lanthanum iridium germanide (LaIr2Ge) in I41/amd was studied in rSCAN, where its electronic density of states near the Fermi level (within about 0.4 eV) equals 0.381 states/eV per atom.

Within DFT-HSE06, Th3P4-type La3Se4 is found to have an electronic density of states near the Fermi level (within about 0.4 eV) of 0.597 states/eV per atom.

The neutral W vacancy (VW) (site 2 of 2) in tantalum tungsten molybdenum selenide (TaW2MoSe8) in Cm (24 atoms per supercell) was studied in rVV10, where its electronic density of states near the Fermi level (within about 0.4 eV) equals 0.290 states/eV per atom.

Within HISS, the Co-Pt-Ni-Al compound Co2PtNi2Al5 in P4mm is found to have an electronic density of states near the Fermi level (within about 0.4 eV) of 0.238 states/eV per atom.